Ge, C–S complex (C_Ge–S_Ge), at the measured lattice, charge 0, atom: S with 3 Ge at 2.40 Å, part of the defect by PBEsol ΔSCF on r2SCAN geometries (remark: such values missed their lab check, which had only other elements; one k-point can split like atoms by about 0.3 eV; less sure, as charge may have moved towards the hole) → S 2p core-level shift with respect to S_Ge in the 0 charge state 0.18 eV